Computed values

| compound | system | method | remark | q(E_F = E_VBM), Si₀.₅Ge₀.₅ [e] | equilibrium charge state with E_F at the conduction band edge of Si₀.₅Ge₀.₅ [e] |
|---|---|---|---|---|---|
| a Si vacancy with added 3 H near the interface of pseudomorphic Si0.5Ge0.5 on Si(001) | 3.4 Å into the Si from interface 1 | HISS | one site in one model; shallow levels aren't counted | 0.00 | -1 |
| H interstitial near the interface between HfO₂/SiO₂ and Si₀.₅Ge₀.₅(001) strained to Si | 0.6 Å into the amorphous SiO2 from interface 1, the upper (001) face of Si0.5Ge0.5 against SiO2, bonded to 1 Ge + 1 Si at charge +1, bonded to 1 Si at charge -1 | TASK | one site in one model; shallow levels aren't counted; its rebonding leaves an atom further out short of a bond; its depth differs with its charge | 1 | -1 |